crystal	space group	system	functional	result
BaSrIrGa	R3m	-	DFT (r2SCAN)	cell volume per atom 35.1 Å³/atom
Hf3Co2Cu	P4/mmm	(110) surface, 8.9 Å film	v2-sregTM	WF 4.01 eV
YRhAu2(100) surface	I-4m2	8.3 Å thin film	DFT (PBEsol)	γ_surf 1.51 J/m²
Pd3S	Cmcm	substitutional bromine on the sulfur site, sublattice concentration 1/8	DFT (r2SCAN)	a-axis length 7.463 angstrom; lattice constant b 5.392 angstrom; lattice parameter c 6.349 angstrom; average distance from the dopant site to its 6 nearest neighbors 2.501 angstrom; per-atom volume change ΔV/V0 1.204 %